DFT results

According to PET-MAD-S 1.6+D3(BJ) (machine-learned potential), GeSiO₄ [Cmmm, No. 65] (+1.5% strain along [100], no Poisson relaxation) has a ΔE vs. the undeformed cell of 3.330 meV per atom and a tension-positive uniaxial stress of 8.196 GPa.

According to GFN1-xTB (tight binding), InGa₅N₆ [Cm, No. 8] (+3% strain along [100], no Poisson relaxation) has a ΔE vs. the undeformed cell of 6.059 meV per atom and a tension-positive uniaxial stress of 4.662 GPa.

According to MACE-MPA-0 (machine-learned potential), SnSiO₄ [F222, No. 22] (-2% (001) biaxial strain) has a ΔE vs. the undeformed cell of 3.042 meV per atom and a mean in-plane stress (negative in compression) of -1.370 GPa.

At the SevenNet-0 (machine-learned potential) level, a free-standing 2D crystal of TaSSe (+2% equibiaxial in-plane strain) shows a ΔE vs. the undeformed cell of 7.974 meV per atom and an average in-plane stress (tensile positive) of 1.869 N/m.

According to PET-OMat-S (machine-learned potential), KSbN₂O₈ [R3̄, No. 148] (+1.5% (0001) biaxial strain) has a ΔE vs. the undeformed cell of 2.068 meV per atom and a mean in-plane stress (negative in compression) of 1.727 GPa.

According to DFT (PBEsol), calcium-ferrite-type CaCo₂O₄ (+0.5% uniaxial deformation along [100]) has a ΔE vs. the undeformed cell of 0.179 meV per atom and a tension-positive uniaxial stress of 1.407 GPa.

According to DFT (PBE), Ga₂AlSb₃ [Imm2, No. 44] (+3.6% (001) biaxial strain) has a ΔE vs. the undeformed cell of 16.79 meV per atom and a mean in-plane stress (negative in compression) of 2.413 GPa.

At the PET-MAD-S 1.6 (machine-learned potential) level, YSc₂N₃ [P4/mmm, No. 123] (-0.75% (100) biaxial strain) shows a ΔE vs. the undeformed cell of 1.813 meV per atom and a mean in-plane stress (negative in compression) of -3.108 GPa.

According to DFT (PBE), δ-MoN [P6₃mc, No. 186] (-1% (0001) biaxial strain) has a ΔE vs. the undeformed cell of 4.181 meV per atom and a mean in-plane stress (negative in compression) of -6.234 GPa.

At the SevenNet-l3i5 (machine-learned potential) level, alpha-Ta (+0.8% uniaxial deformation along [110]) shows a ΔE vs. the undeformed cell of 0.191 meV per atom and a tension-positive uniaxial stress of 0.405 GPa.

According to DFT-LDA, Sn₃S₄Se₂ [P3m1, No. 156] (+3.6% (0001) biaxial strain) (remark: doubtful: it includes the strain energy of another functional's geometry) has a ΔE vs. the undeformed cell of 32.30 meV per atom.

At the SevenNet-l3i5 (machine-learned potential) level, SmPtSi₃ [I4mm, No. 107] (-0.5% (001) biaxial strain) shows a ΔE vs. the undeformed cell of 0.332 meV per atom and a mean in-plane stress (negative in compression) of -0.590 GPa.

According to PET-OMAD-S (machine-learned potential), Zr₄O₇Te [Pmm2, No. 25] (+2.4% strain along [010], no Poisson relaxation) has a ΔE vs. the undeformed cell of 5.340 meV per atom and a tension-positive uniaxial stress of 4.940 GPa.

At the DFT (PBE) level, Ba₂OTe [R3̄m, No. 166] ((112̄0) in-plane biaxial strain of +1.5%, no out-of-plane cell relaxation) shows a ΔE vs. the undeformed cell of 3.295 meV per atom and a mean in-plane stress (negative in compression) of 1.176 GPa.

According to MACE-MPA-0 (machine-learned potential), V₃Sb₂ [R3̄m, No. 166] (-2% (0001) biaxial strain) has a ΔE vs. the undeformed cell of 10.02 meV per atom and a mean in-plane stress (negative in compression) of -4.728 GPa.

At the SevenNet-l3i5 (machine-learned potential) level, Ca₂AlTaO₆ [I4/m, No. 87] (-3% uniaxial deformation along [100]) shows a ΔE vs. the undeformed cell of 7.261 meV per atom and a tension-positive uniaxial stress of -6.762 GPa.

According to MACE-MPA-0 (machine-learned potential), YbMn₂SbBi [P3m1, No. 156] (+1.6% uniaxial deformation along [0001]) has a ΔE vs. the undeformed cell of 0.819 meV per atom and a tension-positive uniaxial stress of 0.625 GPa.

At the DFT (PBE) level, In₄As₃P [P4̄3m, No. 215] (+1.5% uniaxial deformation along [001]) shows a ΔE vs. the undeformed cell of 0.778 meV per atom and a tension-positive uniaxial stress of 0.704 GPa.

According to r²SCAN+D3(BJ), Sb4SeTe5 [P1] (+0.5% biaxial strain in the (010) plane) has a ΔE vs. the undeformed cell of 0.243 meV per atom and a mean in-plane stress (negative in compression) of 0.269 GPa.

At the DFT-LDA level, a free-standing 2D crystal of Sb₂Te₃ (-0.5% equibiaxial in-plane strain) shows a ΔE vs. the undeformed cell of 0.446 meV per atom and an average in-plane stress (tensile positive) of -0.423 N/m.

According to DFT-LDA, ZrCoBi [F-43m] (-0.75% uniaxial strain along [110]) has a ΔE vs. the undeformed cell of 0.599 meV per atom and a tension-positive uniaxial stress of -1.353 GPa.

According to r2SCAN meta-GGA, ZrSnO4 [C2] (+0.5% biaxial strain in the (001) plane) has a ΔE vs. the undeformed cell of -0.071 meV per atom and a mean in-plane stress (negative in compression) of 0.096 GPa.

At the PET-OMat-S (machine-learned potential) level, RhCo₂Ni [Pmm2, No. 25] (-1.2% uniaxial deformation along [010]) shows a ΔE vs. the undeformed cell of 1.499 meV per atom and a tension-positive uniaxial stress of -3.339 GPa.

According to DFT (PBEsol), GeSi₂ [C2/m, No. 12] (+3.6% strain along [100], no Poisson relaxation) (remark: doubtful) has a ΔE vs. the undeformed cell of 14.17 meV per atom.

According to PET-OMat-S+D3(BJ) (machine-learned potential), a free-standing 2D crystal of SnZrF₆ (-1% equibiaxial in-plane strain) has a ΔE vs. the undeformed cell of 1.048 meV per atom and an average in-plane stress (tensile positive) of -0.651 N/m.

At the PET-OMat-S+D3(BJ) (machine-learned potential) level, WSSe [P3̄m1, No. 164] ((0001) in-plane biaxial strain of +2.4%, no out-of-plane cell relaxation) shows a ΔE vs. the undeformed cell of 16.77 meV per atom and a mean in-plane stress (negative in compression) of 5.700 GPa.

At the SevenNet-0 (machine-learned potential) level, wurtzite InN [P63mc] (+1.6% uniaxial strain along [0001]) shows a ΔE vs. the undeformed cell of 1.964 meV per atom and a tension-positive uniaxial stress of 2.485 GPa.

According to PET-OMat-S+D3(BJ) (machine-learned potential), Ga₄Al₂P₃As₃ [P3m1, No. 156] (-0.5% uniaxial deformation along [112̄0]) has a ΔE vs. the undeformed cell of 0.212 meV per atom and a tension-positive uniaxial stress of -0.609 GPa.

According to DFT (PBE), ilmenite-type ZnGeO3 [R-3] (-2% uniaxial strain along [1-100]) has a ΔE vs. the undeformed cell of 2.980 meV per atom and a tension-positive uniaxial stress of -4.503 GPa.

At the r2SCAN meta-GGA level, a free-standing 2D crystal of GeSb₂Te₄ (-1% in-plane uniaxial strain perpendicular to the shortest lattice vector) shows a ΔE vs. the undeformed cell of 0.727 meV per atom and a σ2D (uniaxial, tensile positive) of -0.950 N/m.

At the r2SCAN meta-GGA level, WMoO₆ [Cmm2, No. 35] (+3% uniaxial deformation along [001]) shows a ΔE vs. the undeformed cell of 2.943 meV per atom and a tension-positive uniaxial stress of 2.300 GPa.

At the PET-OMat-S (machine-learned potential) level, a sheet of GaTe (+1% biaxial strain in its plane) shows a ΔE vs. the undeformed cell of 1.275 meV per atom and an average in-plane stress (tensile positive) of 0.483 N/m.